DFT results

Q: What does HSE12s give for Zr2S in P63/mmc (at 10 GPa)?
A: The calculated electronic band gap is 0.00 eV.

Q: What does r2SCAN meta-GGA give for BaSrAl4S8 in C222 ((100)-plane biaxial strain: +1%)?
A: The calculated electronic band gap is 4.24 eV.